Calculated properties

At the BLYP level, beta′-RuTa (P = 12 GPa) shows an electronic density of states near the Fermi level (within about 0.2 eV) of 1.056 states/eV per atom and a Fermi velocity averaged over the Fermi surface of 4.819 10⁵ m/s.
According to GGA-PBEsol, CdZr₂C (P6₃/mmc) has a bulk modulus of 114 GPa.
At the WC level, La3Tl4Sn2 (C2/m) shows an electronic density of states near the Fermi level (within about 0.2 eV) of 0.334 states/eV per atom.
According to HSEsol, Ga₅MgPt₄ (Cm) (uniaxial strain ε = -1% along [001]) has an electronic density of states near the Fermi level (within about 0.2 eV) of 0.208 states/eV per atom, a strain-induced change in total energy of 0.772 meV per atom and a uniaxial stress (tension positive) of -1.522 GPa.